First-principles data

crystal & space group & functional & magnetization M [Bohr magnetons per atom] \\
\hline
Si₂O₃(SO₄) & C2, No. 5 & r²SCAN0 & 0.0 \\
Pt2ZrSe6 & P-31m & r²SCAN+rVV10 & 0.0 \\